Computed values

Within PET-MAD-S 1.6 (machine-learned potential), PdPtSbNa (P3m1) is found to have a volume of 20.6 Å³ per atom.
Within PBE, CoPd3Ni2 (Amm2) is found to have a volume of 13.3 Å³ per atom.